compound  space group  case  functional  remark  result  measured
Mo2S2TeSe  R3m  2 + 2 superlattice  PBE+D3(BJ)  -  density 6.605 g/cc; mean nearest-neighbour distance 2.481 Å; a-axis lattice constant 3.271 Å; cell length c 75.31 Å; average nearest-neighbor distance around Se (CN = 3) 2.535 Å; average nearest-neighbor distance around Te (CN = 3) 2.705 Å  -
SnPb  P4/nmm  2 + 2 superlattice  DFT-PBE  -  density 9.017 g/cc; mean nearest-neighbour distance 3.428 Å; a-axis lattice constant 3.496 Å; cell length c 9.819 Å; average nearest-neighbor distance around Pb (CN = 12) 3.527 Å; average nearest-neighbor distance around Sn (CN = 12) 3.451 Å  -
LaYO₃  P3m1  3 + 3 superlattice  DFT-PBEsol  -  density 6.273 g/cc; mean nearest-neighbour distance 2.331 Å; a-axis lattice constant 3.780 Å; cell length c 17.70 Å; average nearest-neighbor distance around La (CN = 7) 2.480 Å; average nearest-neighbor distance around Y (CN = 7) 2.392 Å  -
Ni₂SeS  R3m  2 + 2 superlattice  DFT-r2SCAN  -  density 6.467 g/cc; mean nearest-neighbour distance 2.290 Å; a-axis lattice constant 9.722 Å; cell length c 12.90 Å; average nearest-neighbor distance around S (CN = 5) 2.294 Å; average nearest-neighbor distance around Se (CN = 5) 2.401 Å  -
BaSrMoWO₆  P4mm  1 + 1 superlattice  DFT-PBEsol  -  density 7.811 g/cc; mean nearest-neighbour distance 2.145 Å; a-axis lattice constant 3.997 Å; cell length c 7.995 Å; average nearest-neighbor distance around Mo (CN = 6) 2.007 Å; average nearest-neighbor distance around W (CN = 6) 1.990 Å  -
BaSrCd₄As₄  P-3m1  2 + 2 superlattice  DFT-r2SCAN  -  density 6.027 g/cc; mean nearest-neighbour distance 2.847 Å; a-axis lattice constant 4.518 Å; cell length c 30.37 Å; average nearest-neighbor distance around Ba (CN = 6) 3.316 Å; average nearest-neighbor distance around Sr (CN = 6) 3.203 Å  -
Li2Al2P2IBr  P3m1  1 + 1 superlattice  DFT-PBEsol  -  density 2.788 g/cc; mean nearest-neighbour distance 2.397 Å; a-axis lattice constant 4.225 Å; cell length c 12.97 Å; average nearest-neighbor distance around I (CN = 4) 2.945 Å; average nearest-neighbor distance around Br (CN = 4) 2.795 Å  -
TiZrN₂  P-6m2  -  DFT-PBEsol  -  density 6.562 g/cc; mean nearest-neighbour distance 2.176 Å; a-axis lattice constant 3.048 Å; cell length c 5.255 Å; average nearest-neighbor distance around Ti (CN = 6) 2.156 Å  -
2H-CuGaO₂  -  -  DFT-PBE  -  density 6.001 g/cc; mean nearest-neighbour distance 1.910 Å; a-axis lattice constant 3.022 Å; cell length c 11.57 Å; average nearest-neighbor distance around Ga (CN = 6) 2.020 Å  CuGaO2 (R-3m): density 6.034 g/cm³ (X-ray)
CsRbSnCl6  F-43m  1 + 1 superlattice  DFT-PBEsol  -  density 3.414 g/cc; mean nearest-neighbour distance 2.709 Å; a-axis lattice constant 10.23 Å; average nearest-neighbor distance around Rb (CN = 12) 3.617 Å; average nearest-neighbor distance around Cs (CN = 12) 3.617 Å  -
Ti2TaNbCu4  P4/mmm  -  DFT-r2SCAN  -  density 8.867 g/cc; mean nearest-neighbour distance 2.658 Å; a-axis lattice constant 4.350 Å; cell length c 6.173 Å; average nearest-neighbor distance around Cu (CN = 8) 2.667 Å  -
PdPtSi₂  Pmn2₁  2 + 2 superlattice  DFT-PBEsol  -  density 10.08 g/cc; mean nearest-neighbour distance 2.425 Å; a-axis lattice constant 3.549 Å; b 11.13 Å; cell length c 5.966 Å; average nearest-neighbor distance around Pt (CN = 10) 2.662 Å  -
Mg₂Pt₂TlHgSi₂  P3m1  3 + 3 superlattice  DFT-PBE  -  density 8.969 g/cc; mean nearest-neighbour distance 2.677 Å; a-axis lattice constant 4.204 Å; cell length c 32.66 Å; average nearest-neighbor distance around Hg (CN = 11) 2.960 Å; average nearest-neighbor distance around Tl (CN = 11) 3.427 Å  -
MgLaScO₄  I4mm  1 + 1 superlattice  DFT-r2SCAN  -  density 5.265 g/cc; mean nearest-neighbour distance 1.982 Å; a-axis lattice constant 3.809 Å; cell length c 11.83 Å; average nearest-neighbor distance around La (CN = 9) 2.634 Å; average nearest-neighbor distance around Sc (CN = 9) 2.506 Å  -
WMoS₂TeSe  P3m1  2 + 2 superlattice  PBE+D3(BJ)  -  density 7.851 g/cc; mean nearest-neighbour distance 2.484 Å; a-axis lattice constant 3.265 Å; cell length c 25.22 Å; average nearest-neighbor distance around Se (CN = 3) 2.540 Å; average nearest-neighbor distance around Te (CN = 3) 2.709 Å  -
CoRuO₃  R3c  -  DFT-PBE  not the ground state  density 6.739 g/cc; mean nearest-neighbour distance 1.944 Å; a-axis lattice constant 5.075 Å; cell length c 13.79 Å; average nearest-neighbor distance around Co (CN = 6) 2.079 Å  -